Relaxed structures from a DFT study of the gas-phase ligand exchange YCl3 + AlH(CH3)2 → YHCl2 + Al(CH3)2Cl

They can include metastable forms and fragments. Learned potentials proposed many of the starting structures.

An intermediate (1 Al, 2 C, 3 Cl, 7 H and 1 Y atoms, singlet), relaxed in ωB97X-D3(BJ):
14
pbc="F F F"
Y -0.029 0.279 -2.654
Cl 0.029 1.985 -0.735
Cl 2.134 -0.25 -3.636
Cl -2.008 0.344 -4.067
Al -0.079 -0.015 0.5
C -1.702 0.053 1.563
H -2.58 0.333 0.958
H -1.615 0.791 2.378
H -1.919 -0.922 2.03
C 1.748 -0.373 1.06
H 2.085 0.355 1.818
H 1.845 -1.377 1.506
H 2.457 -0.319 0.217
H -0.366 -0.884 -0.94

The reactants' complex (1 Al, 2 C, 3 Cl, 7 H and 1 Y atoms, singlet), relaxed in ωB97X-D3(BJ):
14
pbc="F F F"
Y -1.588 -0.818 1.105
Cl -0.73 -0.244 3.31
Cl -0.133 -2.41 -0.27
Cl -3.988 -1.148 0.841
Al 0.594 -0.332 -1.08
C 2.185 0.066 -0.032
H 1.982 0.012 1.053
H 2.567 1.08 -0.239
H 3.004 -0.641 -0.245
C -0.932 0.93 -0.446
H -0.896 1.446 0.54
H -0.566 1.711 -1.134
H -1.993 0.807 -0.752
H 0.492 -0.46 -2.653
